DFT results

1. Si4GePt3 (R3): r²SCAN V/N 17.0 Å^3/atom
2. SrYRu₂Si₂ (P4mm, #99), in the LaYRu₂Si₂ lattice: r²SCAN intrinsic resistivity at 300 K 75.0 μΩ cm
3. Ge₃C (R3m, #160): SCAN D(E) averaged from about 0.2 eV below to about 0.2 eV above EF 0.118 states/eV per atom
4. Li₂HgBr₄ (I4̄2m, #121), at a pressure of 0.5 GPa: r2SCAN+D4 εs 6.6
5. GaAl5N5P (P3m1), +1% biaxial strain in the (0001) plane: MACE-MPA-0 (machine-learned potential) strain energy per atom 2.158 meV per atom, half-trace of the in-plane stress tensor (compression negative) 2.884 GPa
6. AgBiF₄ (I4₁/amd, #141): PBEsol calculated bandgap 2.85 eV
7. ordered In₀.₇₅Ga₀.₂₅N (R3m, #160): PET-OMat-S (machine-learned potential) direction-averaged lattice contribution to the thermal conductivity at 300 K 46.56 W/m·K, 300 K lattice thermal conductivity (LTC) transverse to the c axis 51.19 W/m·K, average κL at 300 K (isotopically pure) 47.39 W/m·K
8. WZrS₂Se₂ (P3m1, #156): GFN1-xTB (tight binding) (remark: doubtful: it relaxed to a cell whose proportions differ from the given one's by over 8%) V/N 20.0 Å^3/atom
9. HgP₂ (Pna2₁, #33), +0.75% strain applied along the [001] axis: PET-OMat-S (machine-learned potential) strain energy per atom 0.236 meV per atom, uniaxial tensile stress (negative in compression) 0.425 GPa
10. LuCuOS (P4/nmm, #129), at a pressure of 5 GPa: r²SCAN cell length a 3.702 Å, unit-cell edge length c 8.126 Å, crystal density 8.546 g/cc, average nearest-neighbor distance 2.263 Å, average Lu-site bond length (4 nearest neighbors) 2.162 Å
11. AgAuSe (P2₁/m, #11): PBEsol V/N 23.4 Å^3/atom
12. MgHgSe2 (I-42d): PET-OMat-S (machine-learned potential) direction-averaged lattice contribution to the thermal conductivity at 300 K 0.969 W/m·K, 300 K lattice thermal conductivity (LTC) transverse to the c axis 0.975 W/m·K, lattice thermal conductivity parallel to c (300 K) 0.957 W/m·K, average κL at 300 K (isotopically pure) 0.978 W/m·K
13. MgYAlPb2 (P3m1): HSE03 stiffness matrix element C33 89.21 GPa, stiffness matrix element C44 29.82 GPa, Poisson's ratio (Hill) 0.273, longitudinal wave speed cL in a polycrystal 3.607 km s⁻¹, transverse sound velocity vt of the polycrystalline aggregate 2.015 km s⁻¹, ΘD (elastic) 221.9 K
14. NbTiCN (P2/m, #10): PBEsol average Nb-site bond length (6 nearest neighbors) 2.197 Å
15. ordered Mg₀.₅Zn₀.₅PbAs₂ (I4̄, #82), +2.4% strain applied along the [100] axis: PBEsol lowest q = 0 optical phonon frequency ν_opt (minus sign if imaginary) 42.90 cm⁻¹
16. SrGeF₆ (strontium hexafluorogermanate) (R3̄m, #166): PBEsol+U εs 12.4